RPBE//rev-vdW-DF2 run on H2 adsorbed on Mo(321) precovered with 3.0 (CH3)3CN per nm², 1.67 nm² cell (remark: the same calculation in rev-vdW-DF2 missed its lab check on clean surfaces; the layer rearranges into a higher form than its reference, and a lower one may exist; an adsorbed state may be short-lived; it may split as it lands; the layer has a lower arrangement that the search missed; the search may have missed a lower arrangement of the layer; the clean surface's cell may differ in width) finished: E_ads − E_ads(clean surface), positive if weaker = 0.65 eV